First-principles data

According to rev-vdW-DF2, the VCo (1 1 0) surface [Pm-3m] (12.1 Å thick film) has a total magnetic moment per atom of 0.65 μB/atom. According to HSEsol, a sheet of HfVSnS6 [Cm] (2 layers) has a total magnetic moment per atom of 0.11 μB/atom. At the hybrid DFT (HSE06) level, a neutral vacant titanium site (Va_Ti) (site 3 of 3) in Ru6Ti5Sb [Immm] (24-atom supercell, elemental reference states) (remark: doubtful: it includes the strain energy of another functional's geometry) shows a formation energy E_f of 4.13 eV. At the hybrid DFT (HSE06) level, the In5Pt (1 0 0) surface [I4/mcm] (7.0 Å thick film) shows a computed Eg of 0.00 eV. According to DFT-PBEsol, the AlNiRuMn (1 1 0) surface [F-43m] (6.2 Å thick film) has a total magnetic moment per atom of 0.84 μB/atom. According to r²SCAN+D3(BJ), gallium-site tin (Sn_Ga) in Ga2S2Se [I4_1md] (substituted fraction x = 1/12) (remark: doubtful: it includes the strain energy of another functional's geometry) has an energy of substitution of 1.87 eV. At the DFT (r2SCAN) level, CrLaF6 [Fm-3m] shows a volume of 19.0 Å3/atom. According to HSEsol, the RuW2Ta3 (1 1 0) surface [P4/mmm] (6.8 Å thick film) has a DOS within ~0.2 eV of EF of 0.699 states/eV per atom. At the hybrid DFT (HSE06) level, the IrCaSr2 (0 1 0) surface [Pnma] (9.7 Å thick film) (remark: doubtful: the k-mesh, or the interpolation on it, may be too coarse) shows an electron work function of 2.59 eV. According to optPBE-vdW, a neutral vacant cadmium site (Va_Cd) (site 2 of 4) in Cd2STe [Cm] (32 atoms/cell) (remark: doubtful) has a M_tot per cell of 0.179 Bohr magnetons and a largest atomic spin magnetic moment of 0.026 Bohr magnetons. According to hybrid DFT (HSE06), Tl2KRbCl4 [P2/m] has a computed widest DOS gap near the Fermi level EF of 4.579 eV and a computed ε(lowest unoccupied) − ε(highest occupied) of 4.579 eV. According to DFT-PBEsol, Ce substituting for La in MgLa2Si2 [P4/mbm] (1 in 12) has an energy of substitution of 0.35 eV.